Calculated properties

ordered Hf$_{0.5}$Zr$_{0.5}$I$_{4}$ (#3); HSE06 (remark: doubtful: it includes the strain energy of another functional's geometry); ΔH$_{mix}$ relative to HfI$_{4}$ (P2/c) and ZrI$_{4}$ (P2/c) -0.207 meV atom⁻¹